Q: What does r2SCAN give for HfMnPdRh (F-43m)?
A: The V/N is 16 Å3/atom.

Task: estimate the Stillinger-Weber (force field) result for CdZnSeTe (P3m1).
Answer: V/N 28 Å3/atom

Task: estimate the r²SCAN+D3(BJ) result for trigonal Se (P3121).
Answer: lowest zone-center optical phonon frequency (negative if imaginary) 107.1 cm^-1

Task: estimate the HLE17 result for Cs2HgGeSe4 (I-42m) (-1.2% uniaxial strain along [110]).
Answer: calculated direct band gap 2.234 eV

Q: What does PBEsol give for Re4S4Te3Se (R3m) (+1% biaxial strain parallel to (0001), zero out-of-plane strain)?
A: The calculated bandgap is 0.0 eV.

Task: estimate the r2SCAN result for Hg7Se6Te (R3m) (at 1.5 GPa).
Answer: V/N 30 Å3/atom

Task: estimate the HSE06 result for BaMnAs (P4/nmm) (remark: doubtful: it relaxed to a cell whose proportions differ from the given one's by over 8%).
Answer: magnetic moment per atom 1.3 μ_B/atom

Q: What does rVV10 give for AsTe2 (C2/m) (on the lattice of SbTe2) (remark: without LO-TO splitting)?
A: The highest-frequency Γ mode without LO–TO splitting is 195 cm^-1.